## CsCdScF6 [Imma]
r2SCAN meta-GGA results
V_zz(Sc): 2.14 ×10²¹ V/m²
η_Q(Sc): 0.15
Sc NQCC (absolute value): 11.4 MHz
max. NQR freq. (Sc): 2.43 MHz

## Cs2CeTe3O12 [R-3m]
r2SCAN meta-GGA results
V_zz(Te): -19.0 ×10²¹ V/m²
η_Q(Te): 0.32

## Sc3MgPt4 [P4/mmm]
r2SCAN meta-GGA results
V_zz(Mg): 0.07 ×10²¹ V/m²
η_Q(Mg): 0.00
Mg NQCC (absolute value): 0.356 MHz
max. NQR freq. (Mg): 0.107 MHz

## Fe3Ni2 [R-3m]
r2SCAN meta-GGA results
V_zz(Ni): -1.27 ×10²¹ V/m²
η_Q(Ni): 0.00
Ni NQCC (absolute value): 4.97 MHz
max. NQR freq. (Ni): 2.48 MHz